Computed values

orthorhombic BeAg2SnTe4 in Ama2, No. 40 by r2SCAN → length of lattice vector a 8.888 angstrom, cell parameter along the b axis 8.960 angstrom, c 12.31 angstrom, crystallographic density Dx 5.786 g/cm^3, average nearest-neighbor distance 2.612 angstrom
tetragonal TiTa4W5 in P4/mmm, No. 123 by r2SCAN → length of lattice vector a 3.223 angstrom, c 16.06 angstrom, crystallographic density Dx 16.84 g/cm^3, average nearest-neighbor distance 2.785 angstrom
monoclinic HfTiZr2O2 in Pm, No. 6, Pm ordering, 62% unlike pairs by r2SCAN → length of lattice vector a 5.112 angstrom, cell parameter along the b axis 3.186 angstrom, c 5.504 angstrom, crystallographic density Dx 8.166 g/cm^3, average nearest-neighbor distance 2.253 angstrom
Cu2STe in R3m, at 4.5 GPa by r2SCAN → length of lattice vector a 3.674 angstrom, c 60.03 angstrom, crystallographic density Dx 6.106 g/cm^3, average nearest-neighbor distance 2.285 angstrom, minimum first-shell coordination distance d_min of S 2.161 angstrom, longest S–X distance (X = first-shell neighbor) 2.234 angstrom
HfZr2NiSi4 in Pm by r2SCAN → length of lattice vector a 5.088 angstrom, cell parameter along the b axis 3.746 angstrom, c 7.075 angstrom, crystallographic density Dx 6.641 g/cm^3, average nearest-neighbor distance 2.482 angstrom, lattice angle β of the conventional cell 99.42 degrees
trigonal Hf4ZrS9Te in P3m1, No. 156 by r²SCAN+D3(BJ) → length of lattice vector a 3.657 angstrom, c 29.84 angstrom, crystallographic density Dx 5.869 g/cm^3, average nearest-neighbor distance 2.562 angstrom, minimum first-shell coordination distance d_min of S 2.501 angstrom, longest S–X distance (X = first-shell neighbor) 2.564 angstrom
orthorhombic K2TlPO4 in Imm2, No. 44, +0.75% biaxial strain parallel to (001) by HSE06 → length of lattice vector a 5.758 angstrom, cell parameter along the b axis 8.246 angstrom, c 6.037 angstrom, crystallographic density Dx 4.375 g/cm^3, average nearest-neighbor distance 1.928 angstrom, minimum first-shell coordination distance d_min of O 1.536 angstrom
monoclinic TaMo3Se6Te2 in Cm, No. 8, -1% uniaxial strain parallel to [100] by r²SCAN+D3(BJ) → length of lattice vector a 26.84 angstrom, cell parameter along the b axis 3.402 angstrom, c 5.886 angstrom, crystallographic density Dx 7.565 g/cm^3, average nearest-neighbor distance 2.570 angstrom, minimum first-shell coordination distance d_min of Mo 2.531 angstrom
La6CuAuAl6Si4 in P-62m by r2SCAN → length of lattice vector a 7.259 angstrom, c 8.830 angstrom, crystallographic density Dx 5.638 g/cm^3, average nearest-neighbor distance 2.851 angstrom, minimum first-shell coordination distance d_min of Al 2.723 angstrom, longest Al–X distance (X = first-shell neighbor) 2.881 angstrom
monoclinic Sn2Nb2O7 in C2/m, No. 12 by r2SCAN → length of lattice vector a 8.049 angstrom, cell parameter along the b axis 7.183 angstrom, c 5.437 angstrom, crystallographic density Dx 5.668 g/cm^3, average nearest-neighbor distance 1.930 angstrom, lattice angle β of the conventional cell 93.90 degrees
Ba2LaCo3O7 in P1 by PBE+U → length of lattice vector a 3.946 angstrom, cell parameter along the b axis 4.029 angstrom, c 11.69 angstrom
rhombohedral HfTiNi2Si2 in R3m, No. 160, -1.5% biaxial strain parallel to (0001) by HSE06 → length of lattice vector a 3.916 angstrom, c 19.73 angstrom, crystallographic density Dx 7.600 g/cm^3, average nearest-neighbor distance 2.383 angstrom, minimum first-shell coordination distance d_min of Ti 2.369 angstrom, longest Ti–X distance (X = first-shell neighbor) 2.398 angstrom